Simulation summary

Crystal & Case & Functional & Nearest surface Co distance from adsorbate Si [Å] & Shortest bond from adsorbate Si to surface Si [Å] & Nearest surface Co distance from adsorbate H [Å] & Nearest surface Co distance from adsorbate Cl [Å] & Longest Cl-Si bond length in the adsorbate [Å] & Intra-adsorbate Si–H bond length [Å] \\
\hline
SiHCl2 adsorbed on Co/Si-terminated CoSi(100) precovered with 3.4 CO per nm² & 1.17 nm² cell & rev-vdW-DF2 & 2.25 & 2.65 & 1.58 & 2.43 & 2.23 & 1.78 \\